DFT results

With r2SCAN meta-GGA, we obtain for Al1 C1 Hf2 in P63/mmc (on the lattice of Ta2AlC) an elastic constant C33 of 404.7 GPa, an elastic constant C44 of 158.2 GPa, a Poisson's ratio (Voigt–Reuss–Hill average) of 0.256, a longitudinal acoustic velocity (polycrystalline average) of 6.178 km/s, a speed of sound (shear waves, polycrystal) of 3.536 km/s and an elastic-constant Debye temperature TD of 482.3 K.
With r2SCAN meta-GGA, we obtain for Al3 As8 Ga5 in R3m (+1% uniaxial strain along [11-20]) a harmonic average of the effective mass of holes over crystal directions of 0.188 m_0, a strain energy of 0.807 meV atom⁻¹ and a longitudinal stress in uniaxial tension (+) or compression (−) of 1.184 GPa.
Calculations on Au2 Hf1 Se3 in C2/m with HSE06 hybrid DFT yield a V/N of 24.2 Å3/atom.
With SevenNet-l3i5+D3(BJ) (machine-learned potential), we obtain for InGa2AlSb4 in C2 a V/N of 29.9 Å3/atom.
Calculations on Mo1 O12 W3 in I4mm with PBE0 yield a calculated direct band gap of 2.141 eV and a median photon energy hν for optical transitions of 6.636 eV.
As measured, Cu2ZnSnSe4 (I-4) has a band gap of 1.0 eV (direct). Calculations on kesterite-type Cu2ZnSnSe4 with HSE06 hybrid DFT yield a calculated band gap of 0.80 eV.
With DFT (PBEsol), we obtain for V7Cu in I4/mmm a DOS within ~0.2 eV of EF of 1.171 states/eV per atom, an arithmetic mean of the Voigt and Reuss shear moduli of 53.34 GPa, a Young's modulus E in the Hill approximation of 146.7 GPa, an elastic constant C11 of 273.9 GPa, an elastic constant C12 of 157.5 GPa and an elastic constant C13 of 154.6 GPa.
Calculations on Ag4 Co1 in Ibam (+1.5% uniaxial strain along [100], other dimensions held) with HSE06 hybrid DFT yield a magnetic moment of 0.42 Bohr magnetons per atom.
With HSE06+D3, we obtain for Mg1 S4 Sc2 in R-3m a crystallographic density Dx of 2.401 g/cm3, an avg. NN distance rNN of 2.419 Å, a cell length a of 3.985 Å, a unit cell dimension c of 36.58 Å and an average distance from the Sc site to its 4 nearest neighbors of 2.439 Å.
With r2SCAN meta-GGA, we obtain for Mn2Al in I4/mmm (+1% biaxial strain in the (110) plane, other dimensions held) an avg. NN distance rNN of 2.402 Å, a d_min(Al–first shell) of 2.520 Å and a longest Al bond length in the first coordination shell of 2.863 Å.
With r2SCAN meta-GGA, we obtain for Bi2 P2 Ti3 Zr1 in P3m1 an elastic constant C33 of 182.4 GPa, an elastic constant C44 of 97.86 GPa, a Poisson's ratio (Voigt–Reuss–Hill average) of 0.249, a longitudinal acoustic velocity (polycrystalline average) of 5.146 km/s, a speed of sound (shear waves, polycrystal) of 2.977 km/s and an elastic-constant Debye temperature TD of 364.9 K.
Calculations on V4GaS8 in F-43m (+1.5% biaxial strain in the (001) plane, other dimensions held) with r2SCAN meta-GGA (remark: doubtful) yield a strain energy of 4.497 meV atom⁻¹.